DFT results

Task: estimate the sX-LDA result for Be3Se2S (C2/m) (remark: doubtful: it includes the strain energy of another functional's geometry).
Answer: energy of mixing ΔE_mix (reference states: BeSe and BeS, both in space group P-3m1) 2.217 meV atom⁻¹

Q: What does sX-LDA give for Be3SeS2 (C2/m) (remark: doubtful: it includes the strain energy of another functional's geometry)?
A: The energy of mixing ΔE_mix (reference states: BeSe and BeS, both in space group P-3m1) is 2.788 meV atom⁻¹.